{"formula": "free-standing HfO2 slab (parent phase: antipolar orthorhombic Pbca, orientation: (201), cation layers: 8)", "case": "Miller indices referred to a 10.0 × 5.2 × 5.0 Å cell, clean surface", "xc": "r2SCAN+rVV10", "remark": "not checked against measurements; the k-mesh can miss a band edge", "ionisation potential averaged over the two faces [eV]": 6.11, "electron affinity referenced to the mean vacuum level of the two surfaces [eV]": 1.88, "calculated E_g (counting any surface states) [eV]": 4.23}
{"formula": "free-standing ZrO2 slab (parent phase: polar orthorhombic Pca21, orientation: (110), cation layers: 12)", "case": "polar along c, both faces bare", "xc": "r2SCAN+rVV10", "remark": "the same calculation in HSE06 missed its lab check; the k-mesh can miss a band edge", "ionisation potential from the bulk valence band maximum averaged over the two faces [eV]": 6.11}